Computed values

Calculations on layered hexagonal (held flat) ZnO with Be on 25% of the cation sites (clamped to the wurtzite phase's (0001) plane at -3% biaxial strain, one quasi-random Zn36Be12O48 cell) with HSE06 on r²SCAN+rVV10 geometries (remark: not checked against measurements) yield a highest filled level relative to the wurtzite film's (aligned at the anions) of -0.08 eV and a lowest empty level relative to the wurtzite film's (aligned at the anions) of -0.33 eV.
With HSE06 on r²SCAN+rVV10 geometries, we obtain for planar-constrained hexagonal h-GaN with 16.7% of the cations replaced by Ca and 16.7% by Si (Ga32Ca8Si8N48 SQS supercell, one configuration, coherent with wurtzite (0001) at +2% biaxial strain) (remark: not checked against measurements) a highest filled level relative to the wurtzite film's (aligned at the anions) of 0.23 eV and a lowest empty level relative to the wurtzite film's (aligned at the anions) of 0.08 eV.
With HSE06 on r²SCAN+rVV10 geometries, we obtain for AlN, layered hexagonal, buckling suppressed by constraint, Zr dopant on 6.25% and compensating V_cation on 2.08% of cation sites (Al44Zr3N48 SQS supercell, one configuration, coherent with wurtzite (0001) at +2% biaxial strain) (remark: not checked against measurements) a highest filled level relative to the wurtzite film's (aligned at the anions) of 0.21 eV and a lowest empty level relative to the wurtzite film's (aligned at the anions) of 0.14 eV.